Simulation summary

near-interface V_In at the cation-terminated In₀.₅Ga₀.₅As(001)/Al₂O₃ interface, 3.3 Å into the In0.5Ga0.5As from interface 2, the lower cation-terminated (001) face of In0.5Ga0.5As against Al2O3, at a site bonded to 4 As by r2SCAN (remark: one site in one model; shallow levels aren't counted; includes a wider rearrangement of the stack; the defect moves or rebonds away from this site) → stable charge from the valence band maximum to the conduction band minimum of In₀.₅Ga₀.₅As -1 e